Task: estimate the r2SCAN meta-GGA result for LiLaO2 [P2_1/c].
Answer: electron–LO-phonon coupling constant αe 4.03, electron polaron binding energy 287 meV, dimensionless Fröhlich hole–phonon coupling constant 4.54, binding energy E_pol of a hole polaron 325 meV and average energy of the polar longitudinal-optic modes 67 meV